Relaxed structures from a DFT study of the aqueous equilibrium [Fe(C3H4N2)2(H2O)4]³⁺ ⇌ [Fe(C3H4N2)2(OH)(H2O)3]²⁺ + H⁺; ligand, in any protonation state: imidazole

They can include metastable forms and fragments. Learned potentials proposed many of the starting structures.

A dissolved species (6 C, 1 Fe, 15 H, 4 N and 4 O atoms, charge +2, sextet), relaxed in B3LYP-D4 in a continuum of water:
30
pbc="F F F"
Fe 0.283 -0.072 -0.98
C -2.392 2.396 1.265
C -2.113 1.257 0.557
N -0.807 1.328 0.103
C -0.307 2.488 0.53
N -1.239 3.151 1.233
H -3.29 2.73 1.779
H -2.746 0.402 0.345
H 0.699 2.856 0.345
C 1.103 -1.916 2.775
C 0.268 -1.285 1.892
N 0.965 -1.047 0.72
C 2.197 -1.524 0.892
N 2.309 -2.054 2.121
H 0.951 -2.272 3.79
H -0.77 -0.987 2.014
H 3.003 -1.497 0.162
O -0.81 0.619 -2.725
O 0.995 -1.643 -2.273
O 1.798 0.934 -1.299
O -1.439 -1.411 -0.867
H 1.92 1.357 -2.164
H -0.88 1.586 -2.796
H 1.649 -1.372 -2.938
H -1.253 -2.347 -0.684
H 3.151 -2.484 2.5
H -1.108 4.065 1.666
H 0.333 -2.176 -2.743
H -2.024 -1.403 -1.642
H -0.444 0.32 -3.575

A dissolved species (6 C, 1 Fe, 13 H, 4 N and 3 O atoms, charge +2, sextet), relaxed in B3LYP-D4 in a continuum of water:
27
pbc="F F F"
Fe -0.684 0.478 0.885
C 0.707 -3.23 -0.627
C 0.635 -1.864 -0.653
N -0.236 -1.448 0.344
C -0.677 -2.549 0.961
N -0.126 -3.632 0.396
H 1.264 -3.938 -1.234
H 1.14 -1.164 -1.31
H -1.374 -2.58 1.793
C 1.634 1.959 -2.358
C 0.464 1.481 -1.832
N 0.642 1.288 -0.471
C 1.895 1.642 -0.183
N 2.515 2.05 -1.3
H 1.914 2.24 -3.37
H -0.479 1.261 -2.325
H 2.359 1.61 0.8
O 0.14 0.887 2.45
O -2.038 1.828 0.079
O -2.444 -0.293 1.791
H 0.197 1.805 2.765
H -2.791 0.225 2.537
H -2.897 1.955 0.517
H 3.479 2.379 -1.35
H -0.301 -4.595 0.683
H -3.207 -0.499 1.225
H -1.733 2.704 -0.213

A dissolved species (6 C, 1 Fe, 15 H, 4 N and 4 O atoms, charge +2, sextet), relaxed in B3LYP-D4 in a continuum of water:
30
pbc="F F F"
Fe 0.27 0.877 0.479
C -2.711 -0.619 -2.177
C -1.822 -0.769 -1.146
N -1.198 0.447 -0.922
C -1.699 1.313 -1.801
N -2.613 0.7 -2.57
H -3.389 -1.318 -2.659
H -1.586 -1.652 -0.559
H -1.424 2.361 -1.896
C 2.525 -2.509 -0.756
C 2.152 -1.193 -0.824
N 1.23 -0.942 0.179
C 1.051 -2.085 0.841
N 1.819 -3.045 0.3
H 3.217 -3.1 -1.35
H 2.474 -0.417 -1.511
H 0.387 -2.237 1.687
O 1.482 1.108 2.265
O -0.807 2.598 1.202
O 1.322 1.944 -0.598
O -1.024 -0.123 1.934
H -3.142 1.142 -3.32
H 1.867 -4.011 0.624
H 2.425 0.906 2.144
H 1.453 1.999 2.653
H -1.154 2.563 2.109
H -0.335 3.444 1.124
H 1.979 2.535 -0.197
H -0.774 0.005 2.864
H -1.973 0.078 1.883

A dissolved species (6 C, 1 Fe, 15 H, 4 N and 4 O atoms, charge +2, sextet), relaxed in B3LYP-D4 in a continuum of water:
30
pbc="F F F"
Fe 0.441 -0.32 -0.893
C -0.573 3.592 0.449
C -0.624 2.551 -0.44
N 0.2 1.537 0.017
C 0.739 1.956 1.161
N 0.291 3.19 1.446
H -1.063 4.561 0.463
H -1.188 2.457 -1.363
H 1.433 1.397 1.782
C -2.055 -2.792 1.534
C -1 -2.6 0.681
N -0.922 -1.252 0.372
C -1.91 -0.643 1.025
N -2.61 -1.545 1.731
H -2.454 -3.685 2.006
H -0.303 -3.324 0.27
H -2.134 0.421 1.005
O 1.12 -2.19 -1.682
O 2.204 0.515 -1.845
O -0.679 -0.055 -2.339
O 1.939 -0.791 0.629
H 0.554 3.734 2.267
H -3.418 -1.334 2.316
H 0.979 -2.323 -2.634
H 2.034 -2.464 -1.497
H 2.48 0.057 -2.657
H 2.129 1.453 -2.086
H -0.312 0.281 -3.172
H 1.838 -1.625 1.117
H 2.865 -0.76 0.338

A dissolved species (6 C, 1 Fe, 15 H, 4 N and 4 O atoms, charge +2, sextet), relaxed in B3LYP-D4 in a continuum of water:
30
pbc="F F F"
Fe 0.145 -0.18 -0.993
C -1.924 2.756 1.327
C -1.861 1.535 0.708
N -0.634 1.422 0.079
C 0.032 2.552 0.313
N -0.72 3.374 1.062
H -2.701 3.231 1.92
H -2.599 0.74 0.673
H 1.032 2.79 -0.042
C 1.227 -1.85 2.778
C 0.356 -1.196 1.946
N 0.937 -1.094 0.693
C 2.134 -1.673 0.766
N 2.336 -2.138 2.01
H 1.16 -2.129 3.826
H -0.631 -0.795 2.156
H 2.852 -1.766 -0.045
O -1.087 0.494 -2.648
O 0.498 -1.922 -2.211
O 1.709 0.603 -1.587
O -1.686 -1.288 -0.546
H 1.764 0.946 -2.493
H -0.861 0.1 -3.507
H 1.102 -1.789 -2.961
H -2.366 -1.244 -1.238
H 3.175 -2.623 2.327
H -0.44 4.302 1.379
H -0.28 -2.383 -2.568
H -1.584 -2.231 -0.333
H -1.083 1.456 -2.791

A dissolved species (6 C, 1 Fe, 13 H, 4 N and 3 O atoms, charge +2, sextet), relaxed in B3LYP-D4 in a continuum of water:
27
pbc="F F F"
Fe 0.367 -0.748 0.301
C -0.582 0.138 -3.7
C -0.462 0.471 -2.378
N 0.027 -0.631 -1.694
C 0.199 -1.609 -2.585
N -0.16 -1.172 -3.8
H -0.923 0.704 -4.563
H -0.687 1.406 -1.872
H 0.569 -2.61 -2.374
C -0.544 2.543 2.76
C -0.269 1.972 1.546
N -0.039 0.62 1.743
C -0.171 0.379 3.049
N -0.474 1.521 3.683
H -0.778 3.565 3.044
H -0.221 2.425 0.559
H -0.055 -0.585 3.538
O 1.123 -2.313 0.841
O 2.128 0.374 -0.067
O -1.6 -1.494 0.614
H -2.315 -0.834 0.619
H 2.087 -2.422 0.775
H 2.696 0.557 0.701
H -0.626 1.611 4.688
H -0.125 -1.726 -4.656
H -1.883 -2.188 -0.006
H 2.716 0.046 -0.769

A dissolved species (6 C, 1 Fe, 13 H, 4 N and 3 O atoms, charge +2, sextet), relaxed in B3LYP-D4 in a continuum of water:
27
pbc="F F F"
Fe 0.352 -0.794 0.317
C -0.161 0.364 -3.695
C 0.013 0.635 -2.364
N 0.143 -0.568 -1.688
C 0.051 -1.545 -2.591
N -0.132 -1.011 -3.807
H -0.299 1.012 -4.555
H 0.053 1.591 -1.848
H 0.111 -2.613 -2.39
C -0.912 1.475 3.633
C -0.677 0.287 2.995
N -0.157 0.562 1.739
C -0.081 1.89 1.623
N -0.53 2.463 2.749
H -1.308 1.703 4.619
H -0.841 -0.731 3.338
H 0.286 2.438 0.758
O 1.025 -2.396 0.866
O 2.173 0.266 0.119
O -1.629 -1.541 0.48
H -1.813 -2.321 -0.072
H 1.988 -2.526 0.869
H 2.695 0.394 0.93
H -0.578 3.467 2.916
H -0.229 -1.543 -4.672
H -2.338 -0.905 0.286
H 2.795 -0.054 -0.557

A dissolved species with 12 outer waters (6 C, 1 Fe, 39 H, 4 N and 16 O atoms, charge +2, sextet), relaxed in B3LYP-D4 in a continuum of water:
66
pbc="F F F"
Fe 0.066 0.894 0.255
C -2.802 2.931 2.74
C -2.249 1.79 2.218
N -1.204 2.143 1.387
C -1.123 3.47 1.405
N -2.074 3.975 2.211
H -3.628 3.09 3.427
H -2.526 0.753 2.379
H -0.402 4.072 0.858
C 2.077 0.292 3.983
C 1.412 1.063 3.064
N 1.045 0.26 2.001
C 1.48 -0.968 2.274
N 2.105 -0.984 3.463
H 2.523 0.534 4.944
H 1.175 2.123 3.09
H 1.358 -1.842 1.638
O -1.13 1.404 -1.483
O 1.095 -0.527 -0.843
O 1.283 2.277 -0.132
O -1.358 -0.639 0.57
H 2.225 2.087 0.087
H -0.626 2.049 -2.036
H 1.943 -0.299 -1.307
H -1.11 -1.593 0.587
H 2.534 -1.818 3.907
H -2.224 4.966 2.396
H 0.669 -1.298 -1.307
H -2.222 -0.606 0.082
H -1.356 0.634 -2.074
O -3.796 2.09 -0.835
H -2.831 2.011 -1
H -3.868 2.412 0.077
O 0.723 3.115 -2.546
H 1.045 2.935 -1.612
H 0.567 4.07 -2.604
O -3.682 -0.689 -0.848
H -3.929 0.263 -0.793
H -3.195 -0.767 -1.701
O 1.295 -4.421 -3.44
H 0.901 -4.62 -4.305
H 2.194 -4.12 -3.647
O -3.901 -3.229 0.244
H -4.369 -3.234 1.093
H -3.956 -2.3 -0.076
O -0.147 -2.585 -1.994
H 0.367 -3.249 -2.513
H -0.502 -3.038 -1.194
O 3.306 -3.227 4.71
H 3.912 -3.716 4.13
H 2.676 -3.897 5.021
O -1.876 -0.748 -2.917
H -1.251 -1.49 -2.704
H -1.986 -0.737 -3.879
O 2.808 1.981 -3.91
H 2.479 1.594 -4.735
H 2.026 2.435 -3.505
O -1.191 -3.352 0.402
H -2.18 -3.437 0.416
H -0.846 -3.981 1.053
O 3.411 0.157 -2.01
H 3.236 0.792 -2.757
H 3.961 -0.552 -2.378
O 3.922 1.495 0.354
H 3.873 0.95 -0.465
H 3.845 0.861 1.083
